First-principles data

[DFT (r2SCAN)] amorphous InGaZnO4 of low density (4.75 g/cm³), Zn atom (neighbours O at 1.91, 1.92 and 2.08 Å; nearest metal Ga at 2.82 Å; 1.88 Å from the defect) at an O vacancy (charge +1; the missing O was bonded to 1 In, 1 Ga and 1 Zn; nearest metals In at 1.7 Å, Zn at 1.9 Å, Ga at 2.7 Å, Zn at 2.9 Å and Zn at 3.6 Å) (remark: not checked against measurements; a learned potential made the glass; the isotropic part lacks core polarization; this form is never the stable one in HSE06): isotropic HFCC of ⁶⁷Zn = 221 MHz, smallest-magnitude ⁶⁷Zn A-tensor principal component = 211 MHz, intermediate-magnitude principal value of the ⁶⁷Zn hyperfine tensor = 214 MHz, zinc-67 principal hyperfine parameter A of largest magnitude = 240 MHz
[LAK on r²SCAN geometries] amorphous In-Zn oxide (In:Zn = 1:3), Zn atom (neighbours O at 1.88, 1.95 and 2.03 Å; nearest metal Zn at 2.69 Å; 1.72 Å from the defect) with the most spin in its sphere at an O vacancy (charge +1; the missing O was bonded to 4 Zn; nearest metals Zn at 1.7 Å, Zn at 2.0 Å, Zn at 2.4 Å, Zn at 2.5 Å and Zn at 3.4 Å) (remark: not checked against measurements; a learned potential made the glass; the isotropic part lacks core polarization; this form is never the stable one in HSE06): isotropic HFCC of ⁶⁷Zn = 237 MHz, smallest-magnitude ⁶⁷Zn A-tensor principal component = 225 MHz, intermediate-magnitude principal value of the ⁶⁷Zn hyperfine tensor = 228 MHz, zinc-67 principal hyperfine parameter A of largest magnitude = 259 MHz
[HSE06 on r²SCAN geometries] amorphous In-Ga-Zn-O (In:Ga:Zn = 1:3:6), Zn atom (neighbours O at 1.90, 1.92, 1.93 and 1.94 Å; nearest metal Zn at 2.89 Å; 4.36 Å from the defect) at an O vacancy holding two H (charge +1; as two H on metals; the missing O was bonded to 4 Zn; nearest metals Zn at 1.8 Å, Zn at 2.1 Å, Zn at 2.5 Å, Zn at 2.8 Å and Ga at 3.4 Å) (remark: a learned potential made the glass; the structure isn't a minimum in HSE06; the isotropic part lacks core polarization; this form is never the stable one in HSE06): isotropic HFCC of ⁶⁷Zn = -71.9 MHz, smallest-magnitude ⁶⁷Zn A-tensor principal component = -57.6 MHz, intermediate-magnitude principal value of the ⁶⁷Zn hyperfine tensor = -68.2 MHz, zinc-67 principal hyperfine parameter A of largest magnitude = -89.8 MHz
[LAK on r²SCAN geometries] amorphous In-Ga-Zn-O (In:Ga:Zn = 1:1:2), Zn atom (neighbours O at 1.95, 1.98, 2.04 and 2.10 Å; nearest metal Zn at 2.85 Å; 3.1 Å from the defect) at an O vacancy holding one H (charge 0; as H on metal; the missing O was bonded to 1 In and 2 Zn; nearest metals In at 1.6 Å, Zn at 2.2 Å, Zn at 2.4 Å, Zn at 3.1 Å and Ga at 3.4 Å) (remark: not checked against measurements; a learned potential made the glass; it may ionize in a larger cell; the isotropic part lacks core polarization; this form is never the stable one in HSE06): isotropic HFCC of ⁶⁷Zn = 4.1 MHz, smallest-magnitude ⁶⁷Zn A-tensor principal component = 3.9 MHz, intermediate-magnitude principal value of the ⁶⁷Zn hyperfine tensor = 4.1 MHz, zinc-67 principal hyperfine parameter A of largest magnitude = 4.4 MHz
[LAK on r²SCAN geometries] amorphous gallium zinc oxide with an atomic Ga:Zn ratio of 1:1, Zn atom (neighbours O at 1.92, 1.94 and 2.04 Å; H at 1.84 Å; nearest metal Ga at 2.89 Å; 1.84 Å from the defect) at an O vacancy holding one H (charge 0; as H on metal; the missing O was bonded to 2 Ga and 2 Zn; nearest metals Ga at 1.6 Å, Ga at 1.7 Å, Zn at 2.1 Å, Zn at 2.4 Å and Zn at 2.9 Å) (remark: not checked against measurements; a learned potential made the glass; the isotropic part lacks core polarization; this form is never the stable one in HSE06): isotropic HFCC of ⁶⁷Zn = 34.6 MHz, smallest-magnitude ⁶⁷Zn A-tensor principal component = 31.1 MHz, intermediate-magnitude principal value of the ⁶⁷Zn hyperfine tensor = 31.9 MHz, zinc-67 principal hyperfine parameter A of largest magnitude = 40.9 MHz
[HSE06 on r²SCAN geometries] amorphous gallium zinc oxide with an atomic Ga:Zn ratio of 1:5, Zn atom (neighbours O at 1.95, 1.96, 1.98 and 2.12 Å; nearest metal Zn at 2.75 Å; 2.27 Å from the defect) at an O vacancy (charge +1; the missing O was bonded to 1 Ga and 3 Zn; nearest metals Ga at 1.8 Å, Zn at 2.3 Å, Zn at 2.3 Å, Zn at 2.4 Å and Zn at 3.5 Å) (remark: not checked against measurements; a learned potential made the glass; the isotropic part lacks core polarization; this form is never the stable one in HSE06): isotropic HFCC of ⁶⁷Zn = -1.5 MHz, smallest-magnitude ⁶⁷Zn A-tensor principal component = 1.4 MHz, intermediate-magnitude principal value of the ⁶⁷Zn hyperfine tensor = -2.3 MHz, zinc-67 principal hyperfine parameter A of largest magnitude = -3.5 MHz
[HSE06 on r²SCAN geometries] amorphous indium zinc oxide with an atomic In:Zn ratio of 1:5, Zn atom (neighbours O at 1.92, 1.93, 1.96 and 1.97 Å; nearest metal Zn at 2.79 Å; 3.03 Å from the defect) at interstitial H (charge 0; as H on metal; nearest metals Zn at 1.7 Å, Zn at 1.8 Å, Zn at 2.1 Å, Zn at 3.0 Å and Zn at 3.1 Å) (remark: a learned potential made the glass; the structure isn't a minimum in HSE06; the isotropic part lacks core polarization; this form is never the stable one in HSE06): isotropic HFCC of ⁶⁷Zn = -8.7 MHz, smallest-magnitude ⁶⁷Zn A-tensor principal component = -6.9 MHz, intermediate-magnitude principal value of the ⁶⁷Zn hyperfine tensor = -9.1 MHz, zinc-67 principal hyperfine parameter A of largest magnitude = -10.0 MHz
[LAK on r²SCAN geometries] amorphous indium zinc oxide with an atomic In:Zn ratio of 1:2, metal with the most spin at interstitial H (charge 0; with a neutral H atom or a hole on O) (remark: a learned potential made the glass; the isotropic part lacks core polarization; such forms are almost never the stable ones; some sites aren't minima in HSE06; most sites ionize in HSE06): isotropic ⁶⁷Zn hyperfine coupling (mean over 12 sites where that is Zn) = -36.0 MHz, isotropic ⁶⁷Zn hyperfine coupling (lowest of 12 sites where that is Zn) = -67.0 MHz, isotropic ⁶⁷Zn hyperfine coupling (highest of 12 sites where that is Zn) = 4.0 MHz, scatter (1σ) of the isotropic ⁶⁷Zn hyperfine coupling (over 12 sites where that is Zn) = 22 MHz
[DFT (r2SCAN)] amorphous gallium zinc oxide with an atomic Ga:Zn ratio of 1:2, Zn atom (neighbours O at 1.84, 1.85 and 1.94 Å; nearest metal Zn at 2.74 Å; 2.49 Å from the defect) at an O vacancy (charge +1; the missing O was bonded to 1 Ga and 2 Zn; nearest metals Zn at 1.7 Å, Ga at 1.9 Å, Zn at 2.5 Å, Zn at 3.4 Å and Zn at 3.4 Å) (remark: not checked against measurements; a learned potential made the glass; the isotropic part lacks core polarization; this form is never the stable one in HSE06): isotropic HFCC of ⁶⁷Zn = -5.5 MHz, smallest-magnitude ⁶⁷Zn A-tensor principal component = -4.1 MHz, intermediate-magnitude principal value of the ⁶⁷Zn hyperfine tensor = -5.9 MHz, zinc-67 principal hyperfine parameter A of largest magnitude = -6.5 MHz